First-principles data

PtAgO2 (001) (P2/m, monoclinic), 8.4 Å film by r2SCAN -> surface energy γ 0.6 J m-2
Zr2PtGa2 (P4/mbm), (100) surface, 6.5 Å film by r2SCAN -> surface energy γ 2.0 J m-2
TaRuRhGa (100) (I-4m2, tetragonal), 8.2 Å film by PBEsol -> surface energy γ 2.6 J m-2
Nb8Ru (101) (I4/mmm, tetragonal), 6.1 Å film by r2SCAN -> surface energy γ 2.7 J m-2
Ti3MoGa2 (100) (Cmmm, orthorhombic), 4.3 Å film by r2SCAN -> surface energy γ 2.1 J m-2
PtNi2CuAl4 (110) (P4mm, tetragonal), 8.2 Å film by SG4 (remark: doubtful: it includes the strain energy of another functional's geometry) -> surface energy γ 1.6 J m-2
Ta7V6 (10-11) (R-3m, rhombohedral), 12.9 Å film by PET-MAD-S 1.6 (machine-learned potential) -> surface energy γ 2.8 J m-2
MgBeSe2 (11-20) (P3m1, trigonal), 9.7 Å film by r2SCAN -> surface energy γ 0.3 J m-2